DFT results

ScVH2 (space group Pmmm); PBEsol (remark: without LO-TO splitting); maximum zone-center phonon frequency (no LO-TO splitting): 1481 cm-1
In5GaP6 (space group P31m); PBE; conduction-band effective mass: 0.05 m_0
ZnIn2Se2Te2 (space group C2); r²SCAN; computed band gap E_g: 1.08 eV
CuInO2 (space group I4mm), at 8 GPa; r2SCAN+D3(BJ); a: 4.019 angstrom; lattice parameter c: 6.145 angstrom; density: 7.038 g/cc; mean nearest-neighbor separation: 2.044 angstrom; average distance from the In site to its 4 nearest neighbors: 2.136 angstrom